First-principles data

At the r²SCAN level, HfZr32Te31 (Cm) shows a net magnetic moment μ of 0.00 μB per atom.

According to r²SCAN, hexagonal GdMgPd (P6̄2m) (remark: the magnetic order is undecided) has a net magnetic moment μ of 2.54 μB per atom.

At the r2SCAN+rVV10 level, tetragonal KIn₄ (I4/mmm) shows a net magnetic moment μ of 0.00 μB per atom.

According to r²SCAN, orthorhombic Nb₄PTe₄ (Pbam) has a net magnetic moment μ of 0.00 μB per atom.

At the r²SCAN level, cubic TaOs₃ (Pm3̄m) shows a net magnetic moment μ of 0.00 μB per atom.

At the r2SCAN+rVV10 level, rhombohedral Bi₈Se₉ (R3̄m) shows a net magnetic moment μ of 0.00 μB per atom.

At the r²SCAN level, orthorhombic Zr₃RuO (Cmcm) shows a net magnetic moment μ of 0.00 μB per atom.

At the r²SCAN level, orthorhombic PtPb₄ (Ccce) shows a net magnetic moment μ of 0.00 μB per atom.

According to PBEsol, tetragonal AgCu₇P₈N₁₆ (I4̄) has a net magnetic moment μ of 0.00 μB per atom.

At the r²SCAN level, tetragonal Tm₂NpO₆ (P4₂/mnm) (remark: 4f moments left out; the magnetic order is undecided) shows a net magnetic moment μ of 0.00 μB per atom.

At the r²SCAN level, monoclinic Cr₇OsN₁₆ (Pm) shows a net magnetic moment μ of 0.02 μB per atom.

According to r²SCAN, alpha-Sm₂S₃ (remark: 4f moments left out) has a net magnetic moment μ of 0.00 μB per atom.

At the r²SCAN level, tetragonal RbCuO (I4/mmm) shows a net magnetic moment μ of 0.00 μB per atom.

At the r²SCAN level, triclinic Ba₂₄Zr₅VO₃₆ (P1̄) (remark: the magnetic order is undecided) shows a net magnetic moment μ of 0.02 μB per atom.

At the HSE06 level, monoclinic AgBO₂ (Cc) shows a net magnetic moment μ of 0.00 μB per atom.

At the r2SCAN+rVV10 level, cubic Ce₄Te₃ (I4̄3d) shows a net magnetic moment μ of 0.00 μB per atom.